formula; space group; case; theory; remark; result
orthorhombic AlSc2N3; Immm, no. 71; (001) face, film thickness 13.9 Å; PET-MAD-S 1.6 (machine-learned potential); -; surface energy 3.03 J/m2
MnPSe3; R-3; sheet, 1 layer; rev-vdW-DF2; not the ground state; net spin moment 0.91 μB per atom
monoclinic ZrTiO4; C2/m, no. 12; (100) face, film thickness 6.1 Å; PBEsol; -; surface energy 0.52 J/m2
BiIn2SbTe6; Cm; sheet, 2 layers; PBE+D3(BJ); doubtful; E_vac − E_F 4.95 eV